Calculated properties

Task: estimate the r2SCAN+rVV10 result for the reaction Mo(NMe2)4 → C8H23MoN4* + H* (by C-H scission; Mo(NMe2)4 = tetrakis(dimethylamido)molybdenum) at a full inhibitor layer of butanethiol (bound by BuSH → C4H9S* + ½ H2; 5.9 per nm²), less one molecule per cell, on pristine Mo(110) (lateral cell area: 1.54 nm²) (remark: an unconfirmed saddle).
Answer: Bader charge of the reacting C atom at the transition state 0.39 e and Bader charge of the reacting H atom at the transition state -0.25 e